Computed values

AlTaO4 in C2/m, (100) surface, 5.8 Å film | r2SCAN meta-GGA | electron affinity: 3.13 eV
W3GeSi5 in Fmm2 | r²SCAN+SOC (remark: doubtful) | density of states within about 0.2 eV of the Fermi level: 0.074 states/eV per atom
Na2LiN3C3O3 in Cm | GGA-PBE | hole mass (harmonic mean over directions): 2.561 m_e | highest zone-centre vibration of the computed cell: 2245 cm⁻¹
Hf8C5 in R-3m, hafnium-site titanium (TiHf) (3-fold site), 1 in every 16 substituted | DFT-LDA (remark: doubtful: it includes the strain energy of another functional's geometry) | substitution energy: 0.16 eV
TiNb2N3 in P21/m, V substituting for Ti, 1 in 4 | r2SCAN meta-GGA | lattice constant a: 2.951 Å | lattice constant b: 5.429 Å | lattice constant c: 7.789 Å | mean distance from the doped site to its 6 nearest neighbours: 2.150 Å | change in volume per atom: -0.712 %
sodium lanthanum tungstate (NaLaW2O8) in C2, neutral tungsten vacancy defect (VW) (site 1 of 2), periodic cell with 24 atoms | r2SCAN meta-GGA | mean outward shift of the defect site's first shell of neighbours: -0.399 Å | largest shift of a host atom: 1.135 Å
Ta2CrV2N5 in P3m1 | r2SCAN meta-GGA | density of states within about 0.4 eV of the Fermi level: 0.253 states/eV per atom
Nb2S3Te in Pmn21 | PBE+D3(BJ) | theoretical band gap: 0.00 eV